Simulation summary

When triclinic As2Nb5P4Ta (P1) is calculated with DFT (r2SCAN), the cell parameter a is 3.373 Å, the length of lattice vector b is 3.376 Å and the lattice parameter c is 17.52 Å.